First-principles data

substitutional H at a lattice site 0.7 Å below the stepped Rh(211) surface, vacancy formation included, H at the side of the vacancy; r²SCAN+rVV10 on rescaled rev-vdW-DF2 geometries (remark: the same calculation in rev-vdW-DF2 missed its lab check on pure metals; the slab may have a lower magnetic state); E_sub(H_Rh), references ½ H2 gas and solid Rh: 0.69 eV; E_seg (vs. equivalent site 4.5 Å deep, negative when this site is preferred): -1.10 eV